Simulation summary

| Crystal | Symmetry | System | Method | Energy of substitution [eV] |
|---|---|---|---|---|
| Hf3Si3N8 | C2 | germanium atom occupying a silicon lattice site (site 2 of 2), 1 out of 6 | DFT (r2SCAN) | 1.8 |